{"formula": "Cd2Ge2As3P", "sg": "C2", "xc": "r2SCAN+rVV10", "formation energy [eV/atom]": -0.1}
{"formula": "Ti2CrRh", "sg": "Fm-3m", "case": "double counting: fixed, bands: r2scan, kelvin: 600", "xc": "r2SCAN+DMFT at 600 K with a fixed double counting, paramagnetic", "paramagnet's gap by DMFT [eV]": 0.0, "mass enhancement by DMFT": 1.40, "electronic heat capacity coefficient γ by DMFT, per formula unit [mJ/(mol K²)]": 15.8, "lasting local moment by DMFT [μB]": 0.66, "instantaneous local moment by DMFT [μB]": 1.966}
{"formula": "DyAgSn", "sg": "P63mc", "xc": "GGA-PBEsol", "formation energy [eV/atom]": -0.7}
{"formula": "ZnVO3", "sg": "C2/c", "xc": "spin-polarised G0W0 from HSE06", "margin from the conduction edge up to the lowest empty d level by G0W0 from HSE06 [eV]": 0.00}